Q: What does r²SCAN give for a film, in (0001) orientation, of Pt2Au (about 14 Å thick ({111} on the underlying cubic axes), with Ir for the outermost Pt)?
A: The work function is 5.98 eV.

Task: estimate the GGA-PBEsol result for the (010) facet of monoclinic Sr3In4Ge2 in C2/m (9.2 Å film).
Answer: work function 3.74 eV

Task: estimate the HSE result for the (101) facet of tetragonal V3Mo2Rh in P4/mmm (8.6 Å film).
Answer: work function 3.61 eV

Q: What does HSE give for a film, in (001) orientation, of WPd4 (about 8 Å thick)?
A: The work function is 4.83 eV.